DFT results

Calculations on CaLi2 (Fd-3m, No. 227) (using the CaAl2 cell parameters) with r2SCAN meta-GGA yield an EPC constant λ of 0.456 and a conduction-electron mean free path at 300 K of 4.850 nm.
With DFT-LDA, we obtain for GeO8SnZr2 (Cmmm, No. 65) (remark: doubtful: it includes the strain energy of another functional's geometry) a formation enthalpy of -2.8 eV/atom.
Calculations on Cd5Hg2S6Se (Imm2, No. 44) with DFT (PBEsol) yield a calculated direct band gap of 0.249 eV.
Calculations on As2Mg3PRbZn (Pmm2, No. 25) with r2SCAN meta-GGA yield a calculated bandgap of 1.5 eV.
Calculations on MgCdZn2S4 (R3m) with r2SCAN meta-GGA yield a mass per unit volume of 3.782 g/cm3, a nearest-neighbor distance averaged over all atoms of 2.384 Å, an a-axis length of 3.931 Å, a length of lattice vector c of 38.95 Å and an average S-site bond length (4 nearest neighbors) of 2.419 Å.
With DFT (PBEsol), we obtain for At2Cs2Na2O (I4/mmm, No. 139) a formation enthalpy of -1.3 eV/atom.
With rSCAN, we obtain for WC-type TaC (P-6m2) a density of states N(E) averaged over approximately EF ± 0.2 eV of 0.799 states/eV per atom and an avg. Fermi velocity vF of 3.752 10⁵ m/s.
With PET-MAD-S 1.6+D3(BJ) (machine-learned potential), we obtain for LiHfIrSn (F-43m) (remark: without LO-TO splitting) a highest-frequency Γ mode without LO–TO splitting of 366 cm⁻¹.